Calculated properties

When rhombohedral KClF<sub>6</sub> (R-3m) is calculated with DFT-r2SCAN, the hole conductivity effective mass (directional harmonic mean) is 4.244 mₑ.
We ran DFT-HSE06 on tetragonal Cu<sub>2</sub>ZnVS<sub>4</sub> (I-4) and found that its largest single-site spin moment (m<sub>max</sub>) is 1.172 Bohr magnetons.
When PdAg2O (Cmcm) is calculated with DFT-HSE06, the calculated band gap is 0.00 eV.
When trigonal NbSi<sub>2</sub>O<sub>6</sub> (P-31m) (ε = +1.5% along [0001], all other strain components zero) is calculated with DFT-r2SCAN, the mean nearest-neighbour distance is 1.817 angstrom, the min. Nb–1NN distance is 2.086 angstrom and the largest Nb–ligand distance in the first coordination shell is 2.086 angstrom.
We ran MACE-MPA-0 (machine-learned potential) on rhombohedral Ru<sub>3</sub>RhCo<sub>3</sub> (R3m) and found that its cell volume per atom is 12.9 Å^3/atom.
When monoclinic TaNbN<sub>2</sub> (Cm) (6 GPa) is calculated with DFT-PBEsol, the mean density of states in a window of roughly ±0.2 eV centred on E<sub>F</sub> is 0.261 states/eV per atom.
We ran DFT-PBEsol on tetragonal MoRu<sub>2</sub>Ni (P4/mmm) and found that its cell volume per atom is 13.0 Å^3/atom.
We ran HSE06+D3 on tetragonal CH<sub>4</sub>N<sub>2</sub>Se (P4/nmm) (0.5 GPa) and found that its calculated minimum direct band gap is 4.783 eV and its hole conductivity effective mass (directional harmonic mean) is 1.619 mₑ.
When 1T-VS2 (P-3m1) (at 3 GPa) is calculated with r2SCAN+D3(BJ), the volumetric strain is -5.451 %.
We ran PBE+U on orthorhombic Cs<sub>2</sub>Ag<sub>3</sub>FeO<sub>4</sub> (Ibam) and found that its lattice parameter a is 5.704 angstrom, its lattice parameter b is 11.31 angstrom and its c is 12.67 angstrom.
We ran DFT-HSE06 on orthorhombic Y<sub>3</sub>Ni<sub>4</sub>Sn<sub>4</sub> (Immm) and found that its cell volume per atom is 19.6 Å^3/atom.
When tetragonal In<sub>9</sub>GaPb<sub>2</sub> (P4/mmm) (+1.5% isotropic strain within the (010) plane) is calculated with DFT-r2SCAN, the c is 12.65 angstrom, the D<sub>calc</sub> is 7.753 g cm⁻³ and the mean nearest-neighbour distance is 3.233 angstrom.
When TaCoNiGa (P42/mmc) is calculated with DFT-r2SCAN, the mean density of states in a window of roughly ±0.4 eV centred on E<sub>F</sub> is 0.496 states/eV per atom, the spin polarization near E<sub>F</sub> is -26.38 % and the largest single-site spin moment (m<sub>max</sub>) is 1.208 Bohr magnetons.
We ran DFT-r2SCAN on cubic La<sub>2</sub>Pd<sub>2</sub>O<sub>7</sub> (Fd-3m) and found that its cell volume per atom is 13.2 Å^3/atom.
When B2 neptunium monotelluride is calculated with DFT-r2SCAN, the cell volume per atom is 27.8 Å^3/atom.
When monoclinic Cu<sub>2</sub>PbSeS<sub>2</sub> (Cc) is calculated with DFT-r2SCAN, the lowest zone-centre optic mode frequency (negative when imaginary) is 38.25 cm⁻¹.